We ran DFT (r2SCAN) on a sodium interstitial defect neighboring carbon replacing silicon in α-quartz SiO₂ (P3₂21) (charge 0, C1 symmetry, local vibrational mode: the highest of 2, mainly a stretch of O-C) (remark: its lab check passed, but had no case like this) and found that its harmonic wavenumber is 1347 cm-1, its harmonic wavenumber (¹³C in place of ¹²C at the defect's C) is 1326 cm-1 and its harmonic wavenumber (¹⁸O in place of ¹⁶O at an O 1.32 Å from the defect's C) is 1315 cm-1.
We ran r²SCAN+rVV10 on the reaction MoOF4 → MoOF3* + F* on m-ZrO₂(1̄11) hydroxylated with 4.5 bridging OH nm⁻² (A = 1.33 nm² per cell) and found that its Bader charge of the reacting Zr atom at the transition state is 2.71 e, its Bader charge of the reacting O atom at the transition state is -1.19 e, its Bader charge of the reacting Mo atom at the transition state is 3.00 e and its Bader charge of the reacting F atom at the transition state is -0.73 e.
We ran DD-r²SCAN on a zinc antisite on the gallium site neighboring tungsten replacing indium in InGaZnO₄ (P2/m) (no cation disorder, lowest-energy defect geometry at each charge) (remark: the supercell may bias an open shell's anisotropy; not checked against measurements) and found that its slope of the formation energy with tensile biaxial strain in the (001) plane (charge 0) is 3 meV/% and its slope of the formation energy with tensile strain under uniaxial stress along [100] (charge 0) is -10 meV/%.
When the gas-phase dissociative electron attachment e⁻ + SiH3(hmds) → SiH2(hmds) + H⁻ (hmds: bis(trimethylsilyl)amido) is calculated with ωB97M-V//ωB97X-D3(BJ) (remark: not checked against measurements), the thermochemical threshold energy at 0 K is 3.12 eV.
We ran r²SCAN+rVV10 on the reaction SiHCl3 → SiHCl2* + Cl* on a-Al₂O₃ with a surface OH coverage of 7.2 per nm² (A = 1.11 nm² per cell) (remark: not checked against measurements; a product has no bond to the surface, and might desorb; one patch of a glass that a learned potential made; other bonds change too; the slab has a lower form) and found that its reaction energy (from the separated reactants to the adsorbed products) is -1.16 eV.
When the hydrolysis of the Si–C bond in Si(CH₂SiH₃)F₂-CH₂SiH₃ (a cluster model of SiC or SiCO) by water in aqueous solution (3 additional explicit water molecules, pure water, direct pathway without an adduct) is calculated with LC-ωPBE-D3(BJ)/SMD//B3LYP-D4 (remark: this method missed its lab check), the Gibbs energy of the reactant complex relative to the separated reactants (25 °C) is 25.7 kJ/mol, the Gibbs energy of the transition state relative to the separated reactants (Si-O forms, Si-C breaks and 4 H transfers, 25 °C) is 169.8 kJ/mol and the Gibbs energy of the product complex relative to the separated reactants (25 °C) is -62.9 kJ/mol.
When the reaction AlH3F* + RuOF3* → RuHOF3* + AlH2F* on Ru(0001) is calculated with harmonic transition-state theory on optB88-vdW//rev-vdW-DF2 (remark: the same calculation in rev-vdW-DF2 missed its lab check on barriers; the path may rise further; only an estimate, as no saddle converged), the log10 of the forward rate constant in s⁻¹ (200 °C, per site at unit coverages) is 2.7, the log10 of the forward rate constant in s⁻¹ (300 °C, per site at unit coverages) is 4.4, the log10 of the forward rate constant in s⁻¹ (400 °C, per site at unit coverages) is 5.7 and the log10 of the backward rate constant in s⁻¹ (300 °C, per site at unit coverages) is 8.5.
When atomic Cl adsorbed on Si-terminated C54-TiSi2(111) precovered with 3.7 N(CH3)2 per nm² (1.36 nm² cell) is calculated with RPBE//rev-vdW-DF2 (remark: the same calculation in rev-vdW-DF2 missed its lab check on clean surfaces), the adsorption energy (negative if bound) is -2.86 eV and the change in adsorption energy from the clean surface (positive if weaker) is 0.01 eV.
We ran rev-vdW-DF2 on Br in place of one Si atom 5.4 Å below the Sc-terminated ScSi(010) surface (axes c < a < b) (remark: this method missed its lab check on pure metals) and found that its substitution energy (Br taken from gaseous HBr minus ½ H2, Si returned to solid Si) is 1.29 eV.
We ran r²SCAN+rVV10//rev-vdW-DF2 on Mo(110) with adsorbed SiF (remark: the same calculation in rev-vdW-DF2 missed its lab check) and found that its formation energy (against HF(g), SiH4(g) and H2(g)) is -2.83 eV.
When the gas-phase dissociative ionization e⁻ + acac → CH3CCHC(O)CH3⁺ + O + 2 e⁻ (parent molecule: the neutral radical of the acetylacetonato ligand) is calculated with ωB97M-V//ωB97X-D3(BJ) (remark: not checked against measurements), the thermochemical threshold energy at 0 K is 12.90 eV.
When an arsenic interstitial defect in α-Ge ([defect] = 1×10²⁰ cm⁻³, q = -1, ignoring scattering from mobile carriers) is calculated with HSE06 (partly with r²SCAN force constants) + T-matrix and Boltzmann transport (remark: the same calculation in r2SCAN missed its lab check on dopants that give free carriers; from a small supercell, whose images affect the defect strongly), the mean phonon-defect scattering rate from the force-constant change alone (0.5 THz) is 0.090 ns⁻¹, the mean phonon-defect scattering rate from the force-constant change alone (1 THz) is 2.4 ns⁻¹, the mean phonon-defect scattering rate from the force-constant change alone (1.5 THz) is 53 ns⁻¹, the mean phonon-defect scattering rate from the force-constant change alone (2 THz) is 91 ns⁻¹, the mean phonon-defect scattering rate from the force-constant change alone (3 THz) is 85 ns⁻¹ and the mean phonon-defect scattering rate from the force-constant change alone (4 THz) is 51 ns⁻¹.
We ran rev-vdW-DF2 on the surface reaction BH₃_ads → BH₂_ads + H_ads on single-crystal Rh(211) (remark: this method missed its lab check) and found that its activation barrier from the adsorbed reactant is 0.21 eV and its energy of the transition state relative to the gas-phase reactant is -2.52 eV.
We ran DFT (r2SCAN) on a free-standing 0.44 nm thick (101) film of Al3Ti (I4/mmm) (D022 structure, 5 atomic layers, both faces Al-terminated and cut 0.87 Å above the next Al layer) (remark: magnetic here, unlike the bulk, perhaps spuriously; functionals differ widely on its moments) and found that its density of states at the Fermi level is 0.328 states/(eV atom).
We ran ωB97M-V//ωB97X-D3(BJ) on gaseous TiCl(OH)2 (name: chlorodihydroxotitanium) (remark: a ground state's spin is unsure) and found that its change in the anion's energy on relaxing from the neutral's geometry is -0.27 eV.
When the model's 2 O atoms bonded to two Hf and one In in the amorphous HfO2 in a stack of a-HfO₂ on a-InGaZnO₄ is calculated with PBEsol on HSE06 geometries (remark: atoms' shifts narrowly missed their lab check; one small model of the interface; the band offset between the layers probably has the wrong sign), the mean initial-state O 1s binding-energy shift (relative to the mean line inside the amorphous InGaZnO4) is -1.05 eV, the lowest initial-state O 1s binding-energy shift (relative to the mean line inside the amorphous InGaZnO4) is -1.25 eV and the highest initial-state O 1s binding-energy shift (relative to the mean line inside the amorphous InGaZnO4) is -0.86 eV.